{"compound": "TiCl4* → TiCl3* + Cl* on the Si/Ti-terminated C54-TiSi2(131) surface (lattice parameters a < b < c)", "method": "r²SCAN+rVV10//rev-vdW-DF2", "remark": "this method puts whole depositions too far uphill", "ΔEr (each adsorbed species calculated separately) [eV]": -1.05}
{"compound": "surface dissociation step CHNH2* + * → CNH2* + H* on Co/Si-terminated CoSi(100)", "method": "rev-vdW-DF2", "remark": "not checked against measurements", "ΔEr (each adsorbed species calculated separately) [eV]": 0.68}
{"compound": "fluorinated (-111) facet of m-HfO2 carrying 18.3 F per square nanometre", "system": "ligand transfer F* + SiHCl(CH3)2 → Cl* + SiHF(CH3)2, which hands Cl to a top Hf atom (originally bonded to 5 F and 3 O), periodic surface cell, 1.31 nm² in area", "method": "rev-vdW-DF2//r²SCAN+rVV10", "remark": "not checked against measurements; the ligand ends on another atom; the starting site has a lower form; the surface is metastable, as it has a lower form", "overall reaction energy, separated reactants to separated products [eV]": 0.09}
{"compound": "reaction Mo(C6H6)* → Mo(cyclo[CCHCHCHCHCH])* + H* on Mo(111)", "method": "RPBE//rev-vdW-DF2", "remark": "this method puts whole depositions too far uphill", "ΔEr (each adsorbed species calculated separately) [eV]": 0.25}
{"compound": "SiOCH model surface of methylated a-SiO2 (2.8 Si-CH3/nm², 1.4 OH/nm²)", "system": "reaction OH* + OctSH → C8H17S* + H2O (OctSH = 1-octanethiol), 2.90 nm² of surface per supercell", "method": "rev-vdW-DF2//r²SCAN+rVV10", "remark": "not checked against measurements; one patch of a glass that a learned potential made; the slab may have a lower form", "reaction energy with the products still adsorbed, referenced to the separated reactants [eV]": -0.01, "overall reaction energy, separated reactants to separated products [eV]": 0.12, "E_des of the gaseous product [eV]": 0.13}
{"compound": "the reaction CH3N(C)CH2C* → CH3NC* + CH2C* on Al/Co-terminated CoAl(110)", "method": "rev-vdW-DF2", "remark": "not checked against measurements", "ΔEr (each adsorbed species calculated separately) [eV]": -0.17}
{"compound": "loss of one H atom from adsorbed HCO to the Ir(211) surface, leaving CO* and H*", "method": "r²SCAN+rVV10//rev-vdW-DF2", "remark": "not checked against measurements", "ΔEr (each adsorbed species calculated separately) [eV]": -1.26}
{"compound": "BN_ads → B_ads + N_ads on the (211) surface of rhodium", "method": "optB88-vdW//rev-vdW-DF2", "remark": "not checked against measurements", "ΔEr (each adsorbed species calculated separately) [eV]": 0.11}